With hybrid DFT (HSE06), we obtain for MgAl2O4 (space group P3m1) a computed band gap of 6.01 eV.
Calculations on ZrRh3Au2 (space group P-3m1) (compare: mixture) with RPBE yield a band gap in RPBE of 0.00 eV.